| compound | symmetry | functional | remark | formation energy referenced to the P-3m1 phases of Ir<sub>2</sub>Ni and Co<sub>2</sub>Ni [meV atom⁻¹] |
|---|---|---|---|---|
| Co<sub>5</sub>IrNi<sub>3</sub> | #157 | PBEsol+SOC | doubtful: it includes the strain energy of another functional's geometry | 11.39 |